First-principles data

ZrGeTe₄(110) slab (space group Cmc2₁, orthorhombic), 3.8-Å-thick slab by HSE06@PBE => E_vac − E_VBM 5.44 eV
AgBiS (space group Pnma), Cl substituting for S, 1 in 8 by DFT (LDA) (remark: doubtful: it includes the strain energy of another functional's geometry) => substitution energy E_sub -0.09 eV
double perovskite LiLa₂TaO₆ by HSE06@PBE => computed Eg^dir 6.045 eV
ordered Sc₀.₅In₀.₅N(110) slab (space group P4/mmm, tetragonal), 11.4-Å-thick slab by DFT (r2SCAN) => E_vac − E_CBM 3.49 eV
MgZnH₄Se₂O₁₀ (space group P-1, triclinic) by DFT (r2SCAN) => computed VBM–CBM gap 3.68 eV
Zn6SeS2Te3 (space group P31m) by Stillinger-Weber (force field) => G_VRH 35.22 GPa, E_Hill 93.37 GPa, frequency of the highest optical mode at Γ in the computed cell 412.4 cm^-1, E_mix (ref. Zn₂SeTe and Zn₂STe, both P3m1) -1.346 meV atom⁻¹
InAl2N2As (space group P3m1), (11-20) surface, 3.5 Å film by DFT (LDA) => E_vac − E_VBM 5.71 eV
ordered Hf₀.₂₅Zr₀.₇₅O₂ (space group Amm2, orthorhombic) by DFT (PBE) => computed widest gap in the density of states around EF 4.213 eV, computed gap between the highest occupied and lowest unoccupied levels 4.213 eV
TiTaSiGe(010) slab (space group Cm, monoclinic), 7.1-Å-thick slab by DFT (PBE) => mean NN distance 2.521 Å, separation of the film's two opposite outermost atomic planes 5.690 Å, shortest interatomic distance d_min 2.470 Å
MgCd₃ZnTe₅ (space group Cm, monoclinic), Bi_{Te} center (next to 1 Cd and 3 Mg), 1 in every 15 substituted by DFT (PBEsol) => a-axis length 7.821 Å, lattice parameter b 4.519 Å, unit-cell parameter c 18.80 Å, average distance from the dopant site to its 4 nearest neighbors 2.811 Å, relative change in volume per atom 0.404 %
Ta₄Nb₂C₃ (space group Cm, monoclinic) by DFT (PBEsol) => average distance from C to its 6 nearest neighbors 2.173 Å
ReSTe (space group I-4m2, tetragonal), V_{S}× center, relative to the pure elements, supercell of 24 atoms by DFT (PBEsol) => E_f 3.85 eV
Sb4SeTe5 (space group P2/m), sheet, 1 layer by r2SCAN+D3(BJ) (remark: doubtful) => harmonic mean of the directional hole effective masses 0.545 m_0
Ga2TeSe, sheet by HSE06@PBE => computed VBM–CBM gap 2.10 eV
ScInAl₂Zn₂O₈ (space group Pm, monoclinic) by WC => ΔEf -2.50 eV/atom
W2MoGe2Si4 (space group Fmm2) by PET-OMAD-S (machine-learned potential) => G_VRH 154.6 GPa, E_Hill 369.1 GPa, Hill-averaged Poisson ratio 0.193, longitudinal wave speed cL in a polycrystal 6.508 km/s, vt (polycrystal) 4.012 km/s, θD from the mean sound velocity 548.7 K
Sr₂ZrSnO₆ (space group I4/m, tetragonal), N_{O} center (6-fold site), doped with 8.33% nitrogen by DFT (r2SCAN) => total spin moment per cell 1.001 μ_B, largest atomic spin magnetic moment 0.553 μ_B
In3Ga3Sb2As4 (space group Cm), (010) surface, 19.2 Å film by DFT (r2SCAN) => E_vac − E_VBM 4.74 eV
ordered Sb₂Se₁.₅Te₁.₅ (space group C2/m, monoclinic), free-standing 2D crystal, 1 ML by rev-vdW-DF2 => E_vac − E_CBM 4.75 eV
AlIn3N4 (space group P-43m), neutral Al-on-In antisite, 32-atom cell, from the pure elements by DFT (PBEsol) => E_f -2.60 eV
Ru₂PtNi(110) slab (space group P4mm, tetragonal), 3.8-Å-thick slab by DFT (r2SCAN) => work function φ 5.17 eV
Ge₄S₂TeSe (space group Pc, monoclinic) by revPBE (remark: doubtful: it includes the strain energy of another functional's geometry) => ΔEf -0.12 eV/atom
ordered Cd₀.₅Hg₀.₅Cl₂ (space group C2/m, monoclinic), free-standing 2D crystal, 1 ML by PBE+D3(BJ) => E_vac − E_VBM 7.67 eV
NaLiSrGeS₄ (space group I-4, tetragonal) by r2SCAN0 => computed VBM–CBM gap 4.55 eV
hcp Ni(10-10) slab, 12.9-Å-thick slab by DFT (PBE) => net magnetization 0.67 μ_B/atom
La₂Ru₆Si₃Ge (space group P-6m2, hexagonal) by PET-OMAD-S (machine-learned potential) => average volume per atom 16.6 Å3/atom
3R-MoSSe, free-standing 2D crystal, thickness of 2 layers by PBE+D3(BJ) (remark: doubtful) => E_vac − E_CBM 4.84 eV
VSe₂ (space group P-3m1, trigonal), free-standing 2D crystal, thickness of 4 layers by PBE+D3(BJ) (remark: not the ground state) => mean NN distance 2.468 Å, geometric thickness (center to center of the outermost atoms) 21.15 Å, mean interlayer distance 5.992 Å
OsRuAl₄ (space group C2/m, monoclinic) by DFT (PBEsol) => a-axis length 8.925 Å, lattice parameter b 3.141 Å, unit-cell parameter c 6.277 Å, density 8.047 g/cc, mean NN distance 2.588 Å, conventional unit-cell parameter β 110.6 degrees
GaAl4Sb5 (space group R3m), (11-20) surface, 8.7 Å film by DFT (LDA) (remark: doubtful: it includes the strain energy of another functional's geometry) => surface energy 0.71 J/m²
HfMoN₂ (space group P-6m2, hexagonal) by DFT (r2SCAN) => density of states within about 0.4 eV of the Fermi energy 0.404 states/eV per atom
PtS₂, S_{Pt}× center in a sheet, 36-atom simulation cell by hybrid DFT (HSE06) => E_vac − E_VBM 6.10 eV